Au₂BaF₁₂ (space group P4̄m2, tetragonal)
functional: PBEsol+D3(BJ)
remark: doubtful: it includes the strain energy of another functional's geometry
energy of formation: -1.41 eV per atom

LaO₄Sr (space group C2/m, monoclinic), C2/m site ordering, fraction of unlike pairs = 64%
functional: SevenNet-l3i5 (machine-learned potential)
energy of formation: -2.35 eV per atom

Au2HgSnS2Te2 (space group Fmm2)
functional: r2SCAN
energy of formation: -0.10 eV per atom

Ba₂GaNbO₆ (space group Fm3̄m, cubic)
functional: r2SCAN
energy of formation: -2.99 eV per atom

LuCuCdAs2 (space group P3m1)
functional: r2SCAN
energy of formation: -0.70 eV per atom

Nb2Co4Si3 (space group P-3m1)
functional: SevenNet-l3i5 (machine-learned potential)
remark: doubtful: it relaxed to a cell whose proportions differ from the given one's by over 8%
energy of formation: -0.36 eV per atom

BaGa₆Ru (space group P4/mmm, tetragonal)
functional: optB88-vdW
remark: doubtful: it includes the strain energy of another functional's geometry
energy of formation: -0.33 eV per atom

In5C3As (space group P63mc)
functional: revTPSS
remark: doubtful: it includes the strain energy of another functional's geometry
energy of formation: 0.76 eV per atom